DFT results

Fe2PtPdNi2 (P4/mmm) by WC => magnetic moment per atom 1.27 μB/atom
BaTb2PdO5 (P4/mbm) by HSE06 => magnetic moment per atom 1.33 μB/atom
Gd2Si2O7 (P2_1/c), (010) slab, 16.5 Å thick by r²SCAN => magnetic moment per atom 1.27 μB/atom
MnTeMoO6 (P2_12_12), freestanding sheet, 2L by r2SCAN+rVV10 (remark: not the ground state) => magnetic moment per atom 0.56 μB/atom
Cr2Co3Ni3S8 (F222) by r²SCAN (remark: doubtful) => magnetic moment per atom 0.43 μB/atom
FeNb2O6 (C2/m), (001) slab, 17.9 Å thick by HSE06 => magnetic moment per atom 0.44 μB/atom
Sr2GdO4 (Pbam), (100) slab, 9.2 Å thick by PBEsol => magnetic moment per atom 0.86 μB/atom
NaRuBi2O6 (P2_1/c), (001) slab, 8.0 Å thick by HSE06 (remark: not the ground state) => magnetic moment per atom 0.30 μB/atom